{"formula": "Ir(111) surface with a 1/4 ML (2×2) oxygen overlayer in fcc hollow sites", "case": "surface Ir atom (bonded to 9 Ir, and to O of the adsorbate; 1.2 Å below the adsorbate-free surface's top heavy atom; one of 2 alike) beside intact adsorbed SO2, at a coverage of 0.98/nm²", "xc": "r2SCAN ΔSCF on r2SCAN+rVV10 geometries", "remark": "a bond of the surface opens", "Ir 4f7/2 core-level binding energy relative to EF (calibrated against one experimental peak) [eV]": 60.61, "ΔBE(Ir 4f7/2) vs. the substrate peak [eV]": -0.19, "ΔBE_initial(Ir 4f7/2) vs. substrate peak [eV]": -0.23, "final-state (screening) contribution to the Ir 4f7/2 binding energy shift from the substrate line [eV]": 0.04}